{"formula": "Pb3GeSn2S2Se4", "sg": "Amm2", "xc": "B1WC", "theoretical E_gap [eV]": 0.7}
{"formula": "RbMgBi", "sg": "P4/nmm", "case": "ε_biax = -0.75% in the (110) plane", "xc": "PET-OMat-S (machine-learned potential)", "V/N [A^3/atom]": 37}